Simulation summary

At the HISS level, V_Si near the interface of SiO2 on the 4H polytype of SiC, (11-20) face (in 4H-SiC, 3.8 Å from interface 1, site coordinated by 4 C) (remark: one site in one model; the same calculation in HSE06 missed its lab check) shows a thermodynamic transition level ε(-1/-2) relative to the 4H-SiC valence band maximum of 2.85 eV and a thermodynamic transition level ε(-2/-3) relative to the 4H-SiC valence band maximum of 3.33 eV.